First-principles data

PBEsol gives BaTiF<sub>6</sub> (barium hexafluorotitanate) (space group R-3m) (+2.4% uniaxial strain along [11-20]) a strain energy of 1.656 meV atom⁻¹ and a uniaxial stress σ (positive in tension) of 1.510 GPa.

rVV10 predicts that Ge<sub>3</sub>Si (space group Pmma) (+3% biaxial strain in the (010) plane, other dimensions held) has a strain energy of 17.39 meV atom⁻¹ and an average in-plane stress (tensile positive) of 3.908 GPa.

LDA predicts that KTaO<sub>3</sub> (potassium tantalum oxide) (space group Pm-3m) (+1.5% uniaxial strain along [110]) has a strain energy of 2.636 meV atom⁻¹ and a uniaxial stress σ (positive in tension) of 4.573 GPa.

r²SCAN predicts that Cd5Se3Te2 (space group R3m) (-1.5% uniaxial strain along [0001]) has a strain energy of 1.205 meV atom⁻¹ and a uniaxial stress σ (positive in tension) of -0.815 GPa.

PBEsol gives Cs<sub>2</sub>PbCl<sub>2</sub>At<sub>2</sub> (space group I4/mmm) (-2% uniaxial strain along [110]) a strain energy of 1.210 meV atom⁻¹ and a uniaxial stress σ (positive in tension) of -0.448 GPa.

r²SCAN+D3(BJ) gives 1T-HfSe2 (space group P-3m1) (+1% uniaxial strain along [0001]) a strain energy of 0.204 meV atom⁻¹ and a uniaxial stress σ (positive in tension) of 0.338 GPa.

rev-vdW-DF2 gives SnS2 (space group R-3m) (+1.6% biaxial strain in the (0001) plane) a strain energy of 4.695 meV atom⁻¹ and an average in-plane stress (tensile positive) of 1.970 GPa.

PET-OMat-S (machine-learned potential) predicts that Bi<sub>2</sub>O<sub>2</sub>Se (bismuth oxyselenide) (space group I4/mmm) (+3.6% shear strain between [100] and [001]) has a strain energy of 0.712 meV atom⁻¹ and a shear stress of 0.354 GPa.

GFN1-xTB (tight binding) gives B5N4P (space group I-4) (+0.8% uniaxial strain along [001]) a strain energy of 0.702 meV atom⁻¹ and a uniaxial stress σ (positive in tension) of 4.018 GPa.

AM05 gives stannite Cu<sub>2</sub>HgGeS<sub>4</sub> (+3.38% shear strain between [001] and [110]) a strain energy of 2.673 meV atom⁻¹ and a shear stress of 1.251 GPa.

r²SCAN+D3(BJ) predicts that InNbO<sub>4</sub> (indium niobate) (space group Pnc2) (+2.4% biaxial strain in the (001) plane) has a strain energy of 12.88 meV atom⁻¹ and an average in-plane stress (tensile positive) of 7.079 GPa.

PET-OMat-S (machine-learned potential) gives Y<sub>2</sub>C<sub>3</sub>N<sub>6</sub> (space group C2/m) (-1.2% biaxial strain in the (001) plane) a strain energy of 1.858 meV atom⁻¹ and an average in-plane stress (tensile positive) of -1.960 GPa.

BEEF-vdW predicts that Zn4SSe2Te (space group I-42m) (-1% uniaxial strain along [001]) has a strain energy of 0.369 meV atom⁻¹ and a uniaxial stress σ (positive in tension) of -0.433 GPa.

PBEsol+D3(BJ) gives TeO3 (space group R-3c) (-4.5% biaxial strain in the (11-20) plane) a strain energy of 51.91 meV atom⁻¹ and an average in-plane stress (tensile positive) of -16.82 GPa.

PET-OMat-S (machine-learned potential) predicts that Zn<sub>6</sub>TiO<sub>8</sub> (space group Fm-3m) (+1.5% uniaxial strain along [111], other dimensions held) has a strain energy of 1.686 meV atom⁻¹ and a uniaxial stress σ (positive in tension) of 3.303 GPa.

PBEsol predicts that B3N2P (space group I-4m2) (+3% uniaxial strain along [100]) has a strain energy of 11.31 meV atom⁻¹ and a uniaxial stress σ (positive in tension) of 15.73 GPa.

r²SCAN+rVV10 gives Al<sub>2</sub>AsSb (space group P3m1) (+1% biaxial strain in the (0001) plane, other dimensions held) a strain energy of 2.502 meV atom⁻¹ and an average in-plane stress (tensile positive) of 1.536 GPa.

SevenNet-0 (machine-learned potential) predicts that GeO<sub>2</sub> (germanium oxide) (space group Pna2<sub>1</sub>) (+1% uniaxial strain along [100], other dimensions held) has a strain energy of 0.252 meV atom⁻¹ and a uniaxial stress σ (positive in tension) of 0.501 GPa.

LDA gives L12 Pt<sub>3</sub>Ag (+2.4% biaxial strain in the (001) plane) (remark: doubtful) a strain energy of 8.408 meV atom⁻¹.

PBEsol gives AlSiP (space group P3m1) (-3% biaxial strain in the (0001) plane) a strain energy of 23.52 meV atom⁻¹ and an average in-plane stress (tensile positive) of -6.323 GPa.

optB88-vdW predicts that chalcopyrite ZnSiSb<sub>2</sub> (+1% biaxial strain in the (100) plane, other dimensions held) has a strain energy of 1.889 meV atom⁻¹ and an average in-plane stress (tensile positive) of 1.086 GPa.

PBEsol gives Al<sub>7</sub>As<sub>2</sub>Sb<sub>5</sub> (space group R3m) (+2% uniaxial strain along [11-20]) a strain energy of 2.697 meV atom⁻¹ and a uniaxial stress σ (positive in tension) of 1.568 GPa.

CAM-B3LYP predicts that K3In2Br5 (space group I4/mmm) (+2.25% shear strain between [110] and [001]) has a strain energy of 0.280 meV atom⁻¹ and a shear stress of 0.105 GPa.

PET-OMAD-S (machine-learned potential) predicts that Sc2ZrIn (space group P4/mmm) (+2% biaxial strain in the (001) plane) (remark: doubtful: it relaxed to a cell whose proportions differ from the given one's by over 8%) has a strain energy of 2.632 meV atom⁻¹ and an average in-plane stress (tensile positive) of 0.906 GPa.

MACE-MPA-0 (machine-learned potential) gives Hf<sub>2</sub>CrN<sub>3</sub> (space group Immm) (-0.75% biaxial strain in the (001) plane) a strain energy of 1.450 meV atom⁻¹ and an average in-plane stress (tensile positive) of -2.894 GPa.

PET-OMat-S+D3(BJ) (machine-learned potential) predicts that sphalerite zinc(II) selenide (+4.5% uniaxial strain along [110], other dimensions held) has a strain energy of 14.28 meV atom⁻¹ and a uniaxial stress σ (positive in tension) of 4.347 GPa.

r²SCAN predicts that InGa<sub>3</sub>PSb<sub>2</sub>As (space group Pmm2) (-3% uniaxial strain along [001], other dimensions held) has a strain energy of 7.288 meV atom⁻¹ and a uniaxial stress σ (positive in tension) of -2.978 GPa.

PET-MAD-S 1.6+D3(BJ) (machine-learned potential) gives In<sub>3</sub>GaN<sub>2</sub>As<sub>2</sub> (space group Cm) (-0.5% biaxial strain in the (010) plane) a strain energy of 0.515 meV atom⁻¹ and an average in-plane stress (tensile positive) of -0.859 GPa.

Stillinger-Weber (force field) predicts that CdZnSe<sub>2</sub> (space group R3m) (+2% biaxial strain in the (0001) plane) has a strain energy of 7.898 meV atom⁻¹ and an average in-plane stress (tensile positive) of 2.482 GPa.

r²SCAN gives B<sub>2</sub>AsSb (space group R3m) (+3% uniaxial strain along [1-100]) a strain energy of 10.64 meV atom⁻¹ and a uniaxial stress σ (positive in tension) of 7.046 GPa.

PBEsol predicts that tetragonal scheelite bismuth orthovanadate (space group I4<sub>1</sub>/a) (+1% biaxial strain in the (001) plane) has a strain energy of 1.695 meV atom⁻¹ and an average in-plane stress (tensile positive) of 2.130 GPa.

r²SCAN+rVV10 gives GeSi<sub>3</sub> (space group P2/m) (-1% biaxial strain in the (010) plane) a strain energy of 2.825 meV atom⁻¹ and an average in-plane stress (tensile positive) of -2.216 GPa.